Computed values

Task: estimate the r2SCAN result for the Hf-Ta-Co compound HfTaCo2 (space group Cmcm).
Answer: magnetic moment per atom 0.72 μB per atom